- the gas-phase reaction Mo(C4H6)(CO)4 → Mo(C4H6)(CO)3 + CO, C4H6: butadiene: a collision-limit estimate on ωB97M-V//PBE0-D3(BJ) (remark: not checked against measurements) upper bound on log10(k∞/s⁻¹) at 200 °C 4.3, upper bound on log10(k∞/s⁻¹) at 300 °C 6.7, upper bound on log10(k∞/s⁻¹) at 400 °C 8.4
- gas-phase reaction Pb(NEtMe)2 → Pb(NEtMe) + NEtMe: a collision-limit estimate on CCSD(T)//PBE0-D3(BJ) (remark: not checked against measurements) upper bound on log10(k∞/s⁻¹) at 200 °C -1.5, upper bound on log10(k∞/s⁻¹) at 300 °C 2.3, upper bound on log10(k∞/s⁻¹) at 400 °C 4.9
- gas-phase reaction PH2(iPr) → PH2 + iPr: a collision-limit estimate on ωB97M-V//PBE0-D3(BJ) (remark: not checked against measurements) upper bound on log10(k∞/s⁻¹) at 200 °C -12.3, upper bound on log10(k∞/s⁻¹) at 300 °C -6.9, upper bound on log10(k∞/s⁻¹) at 400 °C -3.1
- gas-phase reaction GeF(OH)3 → Ge(OH)3 + F: a collision-limit estimate on ωB97M(2)//PBE0-D3(BJ) (remark: not checked against measurements) upper bound on log10(k∞/s⁻¹) at 200 °C -42.2, upper bound on log10(k∞/s⁻¹) at 300 °C -31.8, upper bound on log10(k∞/s⁻¹) at 400 °C -24.6